{"compound": "SnGe2Te3", "space_group": "P-3m1", "method": "PET-MAD-S 1.6 (machine-learned potential)", "heat of formation [eV/atom]": -0.1}
{"compound": "ordered Ge0.25Sn0.75O2", "space_group": "Pmmm", "method": "PBEsol", "heat of formation [eV/atom]": -1.7}
{"compound": "HgZnSb", "space_group": "P4/nmm", "method": "PET-OMAD-S (machine-learned potential)", "remark": "doubtful: it relaxed to a cell whose proportions differ from the given one's by over 8%", "heat of formation [eV/atom]": 0.1}
{"compound": "Sr2TiZrO6", "space_group": "I4/m", "method": "PBEsol", "heat of formation [eV/atom]": -3.3}
{"compound": "SrH2 (strontium hydride)", "space_group": "Fm-3m", "method": "PBE+D2", "heat of formation [eV/atom]": -0.6, "expt.": "SrH2 (α, PbCl2 type, Pnma): formation enthalpy -177 kJ/mol (298 K)"}
{"compound": "HfZrTi4N6", "space_group": "C2/m", "method": "PW91", "heat of formation [eV/atom]": -2.0}
{"compound": "Mg3Sb2", "space_group": "Pn-3m", "method": "r2SCAN", "heat of formation [eV/atom]": -0.4, "expt.": "Mg3Sb2 (P-3m1): formation enthalpy -68.1 kcal/mol"}
{"compound": "MnTiS4", "space_group": "P21/c", "method": "PBEsol", "heat of formation [eV/atom]": -0.8}
{"compound": "ordered AlAs0.5Sb0.5", "space_group": "P3m1", "method": "PBEsol", "heat of formation [eV/atom]": -0.2}
{"compound": "WCs2I6", "space_group": "Fm-3m", "method": "PBE", "heat of formation [eV/atom]": -0.9}
{"compound": "Rh3V5Tm2", "space_group": "Ibam", "method": "PBE", "heat of formation [eV/atom]": -0.2}
{"compound": "NiPdRuSi6", "space_group": "P3m1", "method": "PBEsol", "remark": "doubtful: it includes the strain energy of another functional's geometry", "heat of formation [eV/atom]": -0.4}
{"compound": "Al2Co", "space_group": "P4/mmm", "method": "SCAN", "remark": "doubtful: it includes the strain energy of another functional's geometry", "heat of formation [eV/atom]": -0.4}
{"compound": "BeCdSeS", "space_group": "Pmm2", "method": "LDA", "heat of formation [eV/atom]": -0.7}
{"compound": "rutile VO2", "space_group": "P42/mnm", "method": "r2SCAN", "heat of formation [eV/atom]": -2.6, "expt.": "formation enthalpy -713 kJ/mol (tetragonal)"}
{"compound": "rock salt lithium chloride", "space_group": "Fm-3m", "method": "r2SCAN", "heat of formation [eV/atom]": -2.1, "expt.": "formation enthalpy -408 kJ/mol (cubic)"}